DFT results

Fe2Ga2S5 (P63/mmc), sheet, 2 layers | HSE06 (remark: not the ground state; doubtful) | conduction band minimum below the vacuum level 3.6 eV
Al5PSb4 (#160), (11-20) slab, 4.3-Å-thick slab | PBEsol | conduction band minimum below the vacuum level 3.8 eV
BaCrO4 (Cmcm), (001) surface, 11.9 Å film | optB88-vdW | conduction band minimum below the vacuum level 4.2 eV
Hf2S5Te3Zr2 (#6), two-dimensional (2D) nanosheet, layer count 1 | HSE06+D3(BJ) | conduction band minimum below the vacuum level 5.1 eV